As2Zn (P-3m1)
functional: LDA
remark: doubtful
density of states within about 0.4 eV of the Fermi level: 0.385 states/eV per atom

Cr3MnTa2 (R-3m)
functional: r2SCAN+rVV10
formation energy: 0.0 eV per atom

CuInPd2 (P4/mmm)
functional: HSE12s
density of states within about 0.2 eV of the Fermi level: 0.163 states/eV per atom
mean Fermi velocity: 9.383 10⁵ m/s

K2Li2Se4Zr (C2/m)
functional: r²SCAN
calculated smallest direct gap: 1.218 eV